Simulation summary

hexagonal LaZn3P3 (space group P6_3/m) by r2SCAN meta-GGA => in-plane (ab) hole effective mass 0.61 m0, effective hole mass along the crystallographic c axis 0.16 m0